HSE06 gives an atomically thin sheet of Bi₂Sb₂SeTe₅ in Cm, monoclinic (1 layer) a calculated Eg (direct) of 1.404 eV.
PBEsol predicts that Co₂Si₂VW in Pmc2₁, orthorhombic (remark: without LO-TO splitting) has a highest optical phonon frequency at Γ of 478 cm-1.